RPBE run on Al self-diffusion in the Σ5 (310)[001] symmetric tilt GB of fcc Al (remark: the same calculation in r2SCAN missed its lab check) finished: migration activation energy of Al monovacancies along [001] = 0.29 eV, migration activation energy of Al monovacancies along [1-30] = 0.42 eV, Em of the Al self-interstitial along [001] = 0.16 eV, Em of the Al self-interstitial along [1-30] = 0.45 eV
DFT-PBEsol run on Al self-diffusion along the coincidence interface of Al(111) with Al2-terminated α-Al2O3(0001), matched at 3:1 surface cells, rotated by 30°, Al2O3 strained by 2.8% and 2.8% (remark: the same calculation in r2SCAN missed its lab check; an idealized interface; the interface's composition is only metastable; a lower structure of the clean boundary exists) finished: migration activation energy of Al monovacancies along [-101] = 0.45 eV, migration activation energy of Al monovacancies along [1-21] = 0.45 eV, Em of the Al self-interstitial along [-101] = 0.45 eV, Em of the Al self-interstitial along [1-21] = 0.45 eV